Computed values

3C-SiC, interstitial Na atom, charge +1, no free-carrier scattering, 1e20 defects/cm³, 300 K, relaxation-time approximation by PBEsol (partly with r2SCAN force constants) + T-matrix and Boltzmann transport (remark: the same calculation in r2SCAN missed its lab check on dopants that give free carriers; the defect's scattering is probably a little low; may not be converged in the phonon mesh) -> frequency below which phonons contribute 50% of κL 3.3 THz, phonon mean free path at 50% cumulative thermal conductivity 980 nm
beta-Ga₂O₃ (C2/m, #12), substitutional Mg impurity at the Ga site, octahedral Ga site, charge -1, no free-carrier scattering, 1e20 defects/cm³, 300 K, relaxation-time approximation by PBEsol (partly with r2SCAN force constants) + T-matrix and Boltzmann transport (remark: the same calculation in r2SCAN missed its lab check on dopants that give free carriers; the defect's scattering is probably a little low) -> frequency below which phonons contribute 50% of κL 2.2 THz, phonon mean free path at 50% cumulative thermal conductivity 76 nm
alpha-Al₂O₃ (R3̄c, #167), substitutional Ca impurity at the Al site, charge -1, no free-carrier scattering, 1e20 defects/cm³, 300 K, relaxation-time approximation by HSE06 (partly with r2SCAN force constants) + T-matrix and Boltzmann transport (remark: the same calculation in r2SCAN missed its lab check on dopants that give free carriers; the defect's scattering is probably a little low) -> frequency below which phonons contribute 50% of κL 4.1 THz, phonon mean free path at 50% cumulative thermal conductivity 54 nm
C (Fd3̄m, #227), substitutional O dopant, charge -2, no free-carrier scattering, 1e20 defects/cm³, 300 K, relaxation-time approximation by PBEsol (partly with r2SCAN force constants) + T-matrix and Boltzmann transport (remark: the same calculation in r2SCAN missed its lab check on dopants that give free carriers; from a small supercell, whose images affect the defect strongly) -> frequency below which phonons contribute 50% of κL 5.3 THz, phonon mean free path at 50% cumulative thermal conductivity 2000 nm
bixbyite In₂O₃ (Ia3̄, #206), substitutional N impurity at the O site, charge +3, 2 unpaired electrons, N relaxed off the site, no free-carrier scattering, 1e20 defects/cm³, 300 K, relaxation-time approximation by r2SCAN + T-matrix and Boltzmann transport (remark: this method missed its lab check on dopants that give free carriers; the defect's scattering is probably a little low; leaves out scattering by the defect's spin or reorientation; rough, as an atom is too loosely held to be harmonic) -> frequency below which phonons contribute 50% of κL 1.3 THz, phonon mean free path at 50% cumulative thermal conductivity 93 nm
zinc-blende GeSi (F-43m), Ni on Ge's site, ordered model, neutral, 1e20 defects/cm³, 300 K, relaxation-time approximation by PBEsol (partly with r2SCAN force constants) + T-matrix and Boltzmann transport (remark: the same calculation in r2SCAN missed its lab check; rough, as its electronic state depends on the k-points; the real, disordered material conducts heat much less well; the force constants are rough) -> frequency below which phonons contribute 50% of κL 2.5 THz, phonon mean free path at 50% cumulative thermal conductivity 76 nm
wurtzite ZnO, substitutional Se impurity at the O site, neutral, 1e20 defects/cm³, 300 K, relaxation-time approximation by r2SCAN + T-matrix and Boltzmann transport (remark: this method missed its lab check) -> frequency below which phonons contribute 50% of κL 2.2 THz, phonon mean free path at 50% cumulative thermal conductivity 66 nm
diamond cubic Si (Fd-3m), Bi on Si's site, charge +1, no free-carrier scattering, 1e20 defects/cm³, 300 K, relaxation-time approximation by HSE06 (partly with r2SCAN force constants) + T-matrix and Boltzmann transport (remark: the same calculation in r2SCAN missed its lab check on dopants that give free carriers; from a small supercell, whose images affect the defect strongly) -> frequency below which phonons contribute 50% of κL 3.7 THz, phonon mean free path at 50% cumulative thermal conductivity 77 nm
zinc-blende BP (F-43m), interstitial Ni, neutral, 1e20 defects/cm³, 300 K, relaxation-time approximation by PBEsol (partly with r2SCAN force constants) + T-matrix and Boltzmann transport (remark: the same calculation in r2SCAN missed its lab check) -> frequency below which phonons contribute 50% of κL 6.2 THz, phonon mean free path at 50% cumulative thermal conductivity 140 nm
BN (F-43m), interstitial Na, charge +1, no free-carrier scattering, 1e20 defects/cm³, 300 K, relaxation-time approximation by r2SCAN + T-matrix and Boltzmann transport (remark: this method missed its lab check on dopants that give free carriers; the defect's scattering is probably a little low) -> frequency below which phonons contribute 50% of κL 5.2 THz, phonon mean free path at 50% cumulative thermal conductivity 790 nm
MgO (Fm-3m), Li on Mg's site, charge -1, no free-carrier scattering, 1e20 defects/cm³, 300 K, relaxation-time approximation by r2SCAN + T-matrix and Boltzmann transport (remark: this method missed its lab check on dopants that give free carriers; the defect's scattering is probably a little low) -> frequency below which phonons contribute 50% of κL 6.2 THz, phonon mean free path at 50% cumulative thermal conductivity 39 nm
zinc-blende GaAs, substitutional Bi impurity at the As site, neutral, 1e20 defects/cm³, 300 K, relaxation-time approximation by HSE06 (partly with r2SCAN force constants) + T-matrix and Boltzmann transport (remark: the same calculation in r2SCAN missed its lab check) -> frequency below which phonons contribute 50% of κL 2.0 THz, phonon mean free path at 50% cumulative thermal conductivity 110 nm
zinc-blende InP (F4̄3m, #216), substitutional Ag impurity at the In site, charge -2, no free-carrier scattering, 1e20 defects/cm³, 300 K, relaxation-time approximation by r2SCAN + T-matrix and Boltzmann transport (remark: this method missed its lab check on dopants that give free carriers; the defect's scattering is probably a little low; the change in the bonds probably reaches beyond the atoms calculated) -> frequency below which phonons contribute 50% of κL 1.2 THz, phonon mean free path at 50% cumulative thermal conductivity 460 nm
B3 AlP, vacancy on P's site, charge +1, no free-carrier scattering, 1e20 defects/cm³, 300 K, relaxation-time approximation by r2SCAN + T-matrix and Boltzmann transport (remark: this method missed its lab check on dopants that give free carriers; the defect's scattering is probably a little low; a lower structure may have been missed; this charge state may not be the stable one; rough, as an atom is too loosely held to be harmonic) -> frequency below which phonons contribute 50% of κL 3.1 THz, phonon mean free path at 50% cumulative thermal conductivity 37 nm
wurtzite AlN, substitutional Fe impurity at the Al site, neutral, 5 unpaired electrons, 1e20 defects/cm³, 300 K, relaxation-time approximation by r2SCAN + T-matrix and Boltzmann transport (remark: this method missed its lab check; leaves out scattering by the defect's spin or reorientation) -> frequency below which phonons contribute 50% of κL 3.5 THz, phonon mean free path at 50% cumulative thermal conductivity 520 nm
zinc-blende InAs (F-43m), Si on In's site, charge +1, no free-carrier scattering, 1e20 defects/cm³, 300 K, relaxation-time approximation by PBEsol (partly with r2SCAN force constants) + T-matrix and Boltzmann transport (remark: the same calculation in r2SCAN missed its lab check on dopants that give free carriers; the defect's scattering is probably a little low; the host's gap nearly or wholly closes in this functional) -> frequency below which phonons contribute 50% of κL 0.93 THz, phonon mean free path at 50% cumulative thermal conductivity 340 nm